Calculations on magnesium metaphosphate (space group C2/m) with DFT-r2SCAN yield a formation energy per atom of -2.34 eV per atom.